First-principles data

When an Pd adatom at a close-packed step edge on Pd(100) is calculated with transition-state theory on RPBE with PBEsol's prefactor (remark: the same calculation in r2SCAN+rVV10 missed its lab check on barriers; the slab's magnetism may be an artefact), the rate per path of hopping on the terrace (25 °C) is 19 s⁻¹, the rate per path of hopping on the terrace (100 °C) is 3400 s⁻¹, the rate per path of hopping on the terrace (250 °C) is 1.2e+06 s⁻¹ and the rate per path of hopping on the terrace (400 °C) is 3.2e+07 s⁻¹.
We ran detailed balance with unit sticking on RPBE//rev-vdW-DF2 on Cu(iPr-amd) adsorbed on Al/Cu-terminated θ-CuAl2(101) (iPr-amd: N,N'-diisopropylacetamidinate) (remark: the same calculation in rev-vdW-DF2 missed its lab check on binding energies) and found that its log10 of the desorption rate constant in s⁻¹ (200 °C) is -7.1, its log10 of the desorption rate constant in s⁻¹ (300 °C) is -2.4 and its log10 of the desorption rate constant in s⁻¹ (400 °C) is 0.9.
We ran r2SCAN with a full core hole on an O atom (neighbours Ga at 1.82 Å (which has 4 O), In at 2.04 Å (5 O), In at 2.26 Å (4 O); 3.21 Å from the defect) at an O vacancy (charge 0; the missing O was bonded to 2 In and 1 Ga; nearest metals In at 1.9 Å, In at 2.0 Å, Ga at 2.9 Å, Zn at 3.9 Å and Zn at 4.0 Å) in reduced-density amorphous InGaZnO4 (ρ = 5.53 g cm⁻³) (1 eV broadening, energies calibrated against the measured ZnO peak) (remark: not checked against measurements; a learned potential made the glass) and found that its peak cross-section of the O K-edge absorption (1st of 3 peaks) is 0.91 Mb, its peak cross-section of the O K-edge absorption (2nd of 3 peaks) is 0.86 Mb and its peak cross-section of the O K-edge absorption (3rd of 3 peaks) is 0.38 Mb.
When the reaction Si-O + HBr → Si-Br + H-O of one molecule with one Si-O bond in amorphous phase of Si4O5N2 (typical-bond average, N = 3) is calculated with r2SCAN on r2SCAN+rVV10 geometries (remark: barely checked against measurements; a learned potential made the glass; probably about 0.2 eV too low, to judge by coupled cluster on molecules; at some sites the attacked bond doesn't fully break), the transition-state energy (relative to the free gas and the empty glass) is 2.61 eV and the activation barrier (from the molecule's lowest state beside the bond) is 0.83 eV.
We ran RPBE on r2SCAN geometries on vacancy-assisted iridium migration in tantalum mononitride (space group P-6m2) (substitutional on the N site, paired with a N vacancy, chemical potentials limited by the elemental phases or spontaneous vacancy formation, competing compounds neglected) (remark: the same calculation in r2SCAN missed its lab check; diffusion in real samples may be far faster) and found that its activation energy of diffusion with equilibrium vacancies (Ta-rich) is 4.63 eV and its activation energy of diffusion with equilibrium vacancies (N-rich) is 6.52 eV.
We ran TASK on r2SCAN geometries on InAlP2 (P-4m2) with 6.25% of the P sites occupied by S (1.4×10²¹ cm⁻³) (ordered alloy, neutral dopants in a periodic supercell, undoped r2SCAN lattice parameters, without SOC) (remark: not checked against measurements) and found that its dopant scattering potential for electrons (rms matrix element times cell volume, between states 1.11 Å⁻¹ apart and 0.14 eV from the band edge) is 65 eV Å³.
When a single Co adatom on Cu(111) with a quarter monolayer of Cl is calculated with transition-state theory on PBEsol (remark: not checked against measurements; the added element's arrangement is assumed; the prefactor is assumed, and may be tenfold off), the rate per path of hopping in the easiest direction (25 °C) is 1.1e+09 s⁻¹, the rate per path of hopping in the easiest direction (100 °C) is 7.8e+09 s⁻¹, the rate per path of hopping in the easiest direction (250 °C) is 7.9e+10 s⁻¹ and the rate per path of hopping in the easiest direction (400 °C) is 3.1e+11 s⁻¹.
We ran PBEsol on HSE06 geometries on Al on Mg's site next to a vacancy of Mg in MgO (space group Fm-3m) (charge 0, spin 1/2, about Cs symmetry, nucleus: Mg with 6 O at 2.03 to 2.15 Å, 2.15 Å from the atom with the most spin, mean of 2 alike) (remark: HSE06, which gave the structure, may spread the hole too far; its structure isn't quite that of the measured centre; the isotropic part lacks core polarization) and found that its isotropic ²⁵Mg hyperfine coupling a is 1.90 MHz and its axial ²⁵Mg hyperfine coupling b (A∥ = a + 2b) is -0.11 MHz.
When the gas-phase ligand exchange Ru(Me-amd)2(CO)2 + SiH2Cl2 → Ru(Me-amd)Cl(CO)2 + SiH2ClN(C(CH3)(NCH3))(CH3) (Me-amd: N,N'-dimethylacetamidinate) is calculated with ωB97X-D3(BJ) (ωB97X-V for some structures), the reaction entropy at 298 K and 1 bar is 23.6 J/(mol K).
When iridium replacing magnesium (IrMg) in MgZn3Se4 (space group P-43m) (alloy with ordered site occupancies) is calculated with r2SCAN with HSE06 band edges, the zero phonon line (electron capture at charge +1) is 1.67 eV, the relaxation energy (electron capture at charge +1) is 0.35 eV, the mean phonon energy (electron capture at charge +1) is 20 meV, the lower bound on the Huang Rhys factor (electron capture at charge +1) is 17.1, the classical barrier to nonradiative capture (electron capture at charge +1) is 1.25 eV and the emission width at 300 K (electron capture at charge +1) is 0.32 eV.
We ran HSE06 on r2SCAN geometries on a Zn atom (bonded to 4 O; 3.81 Å from the defect) at an O vacancy holding one H (charge -1; as H on metal; the missing O was bonded to 1 In and 3 Zn; nearest metals Zn at 1.6 Å, Zn at 1.9 Å, In at 2.1 Å, Zn at 2.5 Å and Zn at 3.1 Å) in amorphous InZnO_x (In/Zn = 1/5) (remark: such values missed their lab check; a learned potential made the glass; it may ionize in a larger cell; metals trap two of the electrons, and in HSE06 such forms are almost never as stable as charge +1) and found that its quadrupole coupling C_Q of ⁶⁷Zn is 27.2 MHz.
We ran rev-vdW-DF2 on RuCl4(a) → RuCl3(a) + Cl(a) on the Ru(0001) surface with a preadsorbed boron density of 23.6 atoms/nm² (periodic surface cell of 1.02 square nanometres) (remark: the layer has a lower arrangement that the search missed; the barrier may be far too high, as the path may not begin at the reactant's lowest pose; the layer rearranges into a higher form than its reference, and a lower one may exist; the search may have missed a lower arrangement of the layer) and found that its Ru-Cl distance in the transition state (breaking bond) is 2.76 Å, its magnitude of the transition state's imaginary frequency (rigid slab) is 40 cm-1, its net Bader charge on the adsorbate in the transition state is -1.55 e and its zero-point correction to the forward barrier is -0.02 eV.